First-principles data

| crystal | case | theory | remark | core-level O 1s binding-energy shift (relative to O bonded to C in gaseous AcOH) [eV] |
|---|---|---|---|---|
| hydroxylated rutile SnO2(110) (OH_t 4.7 nm⁻², OH_br 4.7 nm⁻²) | O atom (in C2H3O2; bonded to C, and to Sn of the surface) of the adsorbed product of the step OH* + AcOH → OAc* + H2O, surface concentration Γ = 0.78 nm⁻² | HSE06 ΔSCF on r²SCAN+rVV10 geometries | not checked against measurements; the product may have lower forms | -1.02 |